Simulation summary

Within DFT (PBEsol), monoclinic BiSb$_3$Se$_6$ [C2/c] is found to have an enthalpy of formation of -0.09 eV atom⁻¹.